DFT results

v2-sregTM run on ZrMoN2 [R-3, rhombohedral], neutral vacancy on the molybdenum sublattice (VMo) (site 2 of 2), 48-atom simulation cell (remark: doubtful: a reported test of magnetic order or of stability may not show what is said of it) finished: D(E) averaged from about 0.4 eV below to about 0.4 eV above E_F = 0.332 states/eV per atom